Simulation summary

Compound, Symmetry, Case, Functional, Energy of substitution [eV]
Ba2ZnAl7, P-4m2, "Sr substituting for Ba, 1 in 8", PET-OMAD-S (machine-learned potential), 0.0
fluorite calcium difluoride, -, "Cr_{Ca}, 1 in 8", r2SCAN, 5.3
Ga7InN8, Pm, "Al_{Ga} (site 2 of 7), 1 in 14", r2SCAN, -1.9
CuFSSr, P4/nmm, "P_{S}, 1 in 8", PBEsol, 1.4